DFT results

Calculations on P migration by the vacancy mechanism in 4H-SiC (P63mc) (path: the lowest for long-range travel within one plane, on Si's site, paired with a vacancy of Si, charge -2) with HSE06 (remark: a rival form or path lies close; the supercell may bias an open shell's anisotropy; not checked against measurements) yield a lowest principal value of the saddle's elastic dipole less the ground state's orientation average (positive if it expands the crystal) of -15.7 eV, a middle principal value of the saddle's elastic dipole less the ground state's orientation average (positive if it expands the crystal) of -3.3 eV and a highest principal value of the saddle's elastic dipole less the ground state's orientation average (positive if it expands the crystal) of 9.7 eV.
Calculations on diffusion of the Mn_{Rh}-V_{Rh} complex in Rh (Fm-3m) (path: the lowest for long-range travel) with RPBE (remark: a rival form or path lies close; the same calculation in PBEsol missed its lab check) yield a lowest principal value of the saddle's elastic dipole less the ground state's orientation average (positive if it expands the crystal) of -0.6 eV, a middle principal value of the saddle's elastic dipole less the ground state's orientation average (positive if it expands the crystal) of 0.3 eV and a highest principal value of the saddle's elastic dipole less the ground state's orientation average (positive if it expands the crystal) of 9.9 eV.
Calculations on diffusion of interstitial Zn in wurtzite GaN (P63mc) (path: the lowest for long-range travel within one plane, charge +2) with HSE06 (remark: a rival form or path lies close; not checked against measurements) yield a lowest principal value of the saddle's elastic dipole less the ground state's orientation average (positive if it expands the crystal) of 0.0 eV, a middle principal value of the saddle's elastic dipole less the ground state's orientation average (positive if it expands the crystal) of 5.0 eV and a highest principal value of the saddle's elastic dipole less the ground state's orientation average (positive if it expands the crystal) of 11.0 eV.
With HSE06, we obtain for diffusion of interstitial Na in bixbyite In2O3 (path: the lowest for long-range travel, charge +1) (remark: a rival form or path lies close; not checked against measurements) a lowest principal value of the saddle's elastic dipole less the ground state's orientation average (positive if it expands the crystal) of -2.1 eV, a middle principal value of the saddle's elastic dipole less the ground state's orientation average (positive if it expands the crystal) of 8.0 eV and a highest principal value of the saddle's elastic dipole less the ground state's orientation average (positive if it expands the crystal) of 12.2 eV.
Calculations on diffusion of interstitial B in wurtzite AlN (path: the lowest for long-range travel within one plane, charge +3) with PBEsol (remark: not checked against measurements) yield a lowest principal value of the saddle's elastic dipole less the ground state's orientation average (positive if it expands the crystal) of -5.8 eV, a middle principal value of the saddle's elastic dipole less the ground state's orientation average (positive if it expands the crystal) of 2.2 eV and a highest principal value of the saddle's elastic dipole less the ground state's orientation average (positive if it expands the crystal) of 11.3 eV.
With r2SCAN, we obtain for Zn migration by the vacancy mechanism in beta-Ga2O3 (C2/m) (path: the lowest for long-range travel along one line, on Ga's site, paired with a vacancy of Ga, charge -4) (remark: the pair may not be bound; a rival form or path lies close; not checked against measurements) a lowest principal value of the saddle's elastic dipole less the ground state's orientation average (positive if it expands the crystal) of -7.5 eV, a middle principal value of the saddle's elastic dipole less the ground state's orientation average (positive if it expands the crystal) of 0.8 eV and a highest principal value of the saddle's elastic dipole less the ground state's orientation average (positive if it expands the crystal) of 15.2 eV.
With HSE06, we obtain for diffusion of interstitial Al in monoclinic HfO2 (path: the lowest for long-range travel within one plane, charge +3) (remark: not checked against measurements) a lowest principal value of the saddle's elastic dipole less the ground state's orientation average (positive if it expands the crystal) of -12.3 eV, a middle principal value of the saddle's elastic dipole less the ground state's orientation average (positive if it expands the crystal) of 10.1 eV and a highest principal value of the saddle's elastic dipole less the ground state's orientation average (positive if it expands the crystal) of 18.5 eV.
Calculations on Al migration by the interstitial mechanism in monoclinic ZrO2 (P21/c) (path: the lowest for long-range travel within one plane, charge +3) with r2SCAN (remark: not checked against measurements) yield a lowest principal value of the saddle's elastic dipole less the ground state's orientation average (positive if it expands the crystal) of -14.7 eV, a middle principal value of the saddle's elastic dipole less the ground state's orientation average (positive if it expands the crystal) of 7.6 eV and a highest principal value of the saddle's elastic dipole less the ground state's orientation average (positive if it expands the crystal) of 16.9 eV.